Calculated properties

r²SCAN predicts that KAuTe2(100) surface [P4/mbm] (12.1 Å thick) has a computed band gap of 1.0 eV.
PBEsol predicts that Pd3AuZn(001) surface [C2/c] (9.0 Å thick) has a computed band gap of 0.0 eV.
HSE06 gives Y8Zn2In(010) surface [C2/m] (7.7 Å thick) a density of states within about 0.2 eV of the Fermi level of 0.981 states/eV per atom.
HSE06 gives KTlCl2 [R3m] a volume of 33 Å³/atom.
PBEsol gives the (100) surface of Nb6VPt [I4/mmm] (11.4 Å film) a surface energy of 2.4 J/m2.
EAM (force field) predicts that TiTaW2 [F-43m] has a lowest optical phonon at the zone centre (negative if imaginary) of 153.3 cm⁻¹.
WC predicts that aluminum-site palladium (site 2 of 3) in Al4CO4 [Cmc21] (1 of 24 replaced) (remark: doubtful) has a computed widest gap near the Fermi level of 1.358 eV.
r²SCAN predicts that InCrFBr2 [P4/mmm] has a density of states within about 0.4 eV of the Fermi level of 0.140 states/eV per atom, a spin polarisation near the Fermi level of 99.13 % and a largest spin moment on one atom of 3.285 μB.
PBEsol gives AgInSn [F-43m] (remark: doubtful) a density of states within about 0.4 eV of the Fermi level of 0.336 states/eV per atom.
r²SCAN+rVV10 predicts that oxygen-site fluorine in BaB2PbO6 [R-3] (1 of 24 replaced) (remark: doubtful: it includes the strain energy of another functional's geometry) has a substitution energy of -0.6 eV.
PBEsol predicts that CaCo4In6(001) surface [I-42m] (9.5 Å thick) has a surface energy of 1.4 J/m2.
r²SCAN gives the (100) surface of UFe4Sn2 [P42/mnm] (7.1 Å film) (remark: doubtful) a density of states within about 0.2 eV of the Fermi level of 0.873 states/eV per atom, a spin polarisation near the Fermi level of -42.92 % and a largest spin moment on one atom of 2.970 μB.